With r2SCAN meta-GGA, we obtain for ZrTa5C6 in P2/m a density of states within about 0.4 eV of the Fermi level of 0.288 states/eV per atom.
Calculations on the point defect P_B (site 2 of 3) in Mg2Al3B10 in P6/mmm (10% P) with r2SCAN meta-GGA yield a density of states within about 0.4 eV of the Fermi level of 0.113 states/eV per atom.
With r2SCAN meta-GGA, we obtain for a neutral Cr-on-Ru antisite (site 1 of 5) in CrRu5 in Cm (36-atom cell) a density of states within about 0.4 eV of the Fermi level of 0.905 states/eV per atom.
With HSE06 hybrid DFT, we obtain for the point defect Cu_Co^0 (next to 2 Ag, 4 Co and 6 Cu) in Co3Ag2Cu3 in Cm (24-atom cell) (remark: doubtful: the cells may be in different spin or electronic states, so their differences needn't come from the stated change) a density of states within about 0.4 eV of the Fermi level of 0.256 states/eV per atom, a spin polarisation near the Fermi level of -18.06 %, a net spin moment of the cell of 15.54 μB and a largest spin moment on one atom of 2.078 μB.
Calculations on Cd5STeSe3 in Cm with GGA-PBEsol yield a density of states within about 0.4 eV of the Fermi level of 0.246 states/eV per atom.
Calculations on Pd9CuIn2 in P4/mmm with HISS yield a density of states within about 0.4 eV of the Fermi level of 0.484 states/eV per atom.
Calculations on rhombohedral perovskite LaCuO3 with PBEsol+U yield a density of states within about 0.4 eV of the Fermi level of 0.268 states/eV per atom.
With r2SCAN+SOC, we obtain for ZrPtAl in P-62c (remark: doubtful: the average over energy may be far from the value at the Fermi level itself, and can even change the other way) a density of states within about 0.4 eV of the Fermi level of 0.403 states/eV per atom.
Calculations on the (001) face of Y2Pt in Pnma (8.7 Å film) with GGA-PBEsol yield a density of states within about 0.4 eV of the Fermi level of 0.999 states/eV per atom.
Calculations on a neutral Sc vacancy (next to 3 Al, 7 Ga and 3 Pt) in Sc2Pt2Ga3Al in Cm (32-atom cell) with optB88-vdW yield a density of states within about 0.4 eV of the Fermi level of 0.482 states/eV per atom.
With r2SCAN meta-GGA, we obtain for Hf5ZrMnZn5 in Imm2 a density of states within about 0.4 eV of the Fermi level of 0.444 states/eV per atom and an energy of mixing from Zr6MnZn5 and Hf6MnZn5 in the Immm structure of 2.684 meV/atom.
With rev-vdW-DF2, we obtain for the point defect Vac_Ru^0 (7-fold site) in La8Ru3Pt2 in P-1 (26-atom cell) a density of states within about 0.4 eV of the Fermi level of 0.788 states/eV per atom.
With r2SCAN+SOC, we obtain for As substituting for Si (site 2 of 3) in La2Pt3NiSi4 in C222 (1 in 12) a density of states within about 0.4 eV of the Fermi level of 0.503 states/eV per atom.
Calculations on the point defect Hf_Co in L12 CoPt3 (1 in 8) with HSEsol yield a density of states within about 0.4 eV of the Fermi level of 0.531 states/eV per atom, a spin polarisation near the Fermi level of 0.89 %, a net spin moment of the cell of 22.95 μB and a largest spin moment on one atom of 2.495 μB.
Calculations on Zr5Ga3 in P6_3/mcm with HSE12s yield a density of states within about 0.4 eV of the Fermi level of 0.685 states/eV per atom.
Calculations on Ti8GaC4 in I4/m with GGA-PBEsol yield a density of states within about 0.4 eV of the Fermi level of 0.606 states/eV per atom, a shear modulus (Hill average) of 69.01 GPa, a Young's modulus (Hill average) of 180.0 GPa, an elastic constant C11 of 205.6 GPa, an elastic constant C12 of 154.0 GPa and an elastic constant C13 of 80.80 GPa.
With GGA-PBEsol, we obtain for NbVFe2 in P4/mmm (remark: doubtful: it relaxed to a cell whose proportions differ from the given one's by over 8%) a density of states within about 0.4 eV of the Fermi level of 0.940 states/eV per atom, a spin polarisation near the Fermi level of -5.83 % and a largest spin moment on one atom of 0.233 μB.
With HISS, we obtain for the point defect Fe_Pd in A15 V3Pd in Pm-3n (1 in 8) a density of states within about 0.4 eV of the Fermi level of 0.689 states/eV per atom.
With GGA-PBEsol, we obtain for the point defect Hf_Sr (next to 3 Mg and 9 Sr) in Sr5Mg in R32 (1 in 20) a density of states within about 0.4 eV of the Fermi level of 1.330 states/eV per atom.
With HISS, we obtain for the point defect Bi_Nb in niobium gallium carbide MAX phase in P6_3/mmc (1 in 16) a density of states within about 0.4 eV of the Fermi level of 0.311 states/eV per atom.
With GGA-PBEsol, we obtain for the point defect La_Y in Y3Sc2Sb3 in P6_3/mcm (16.7% La) a density of states within about 0.4 eV of the Fermi level of 0.866 states/eV per atom.
With HSE06 hybrid DFT, we obtain for the point defect Ga_Si (site 3 of 5) in VCoNi3Si7 in Amm2 (1 in 14) a density of states within about 0.4 eV of the Fermi level of 0.166 states/eV per atom.
With rev-vdW-DF2, we obtain for the point defect Pt_Si^0 (9-fold site) in Pt2NiSi4 in R-3m (28-atom cell) a density of states within about 0.4 eV of the Fermi level of 0.359 states/eV per atom.
Calculations on a neutral Nb vacancy in NbWRuCo5 in Pmm2 (32-atom cell) with r2SCAN+SOC yield a density of states within about 0.4 eV of the Fermi level of 1.056 states/eV per atom.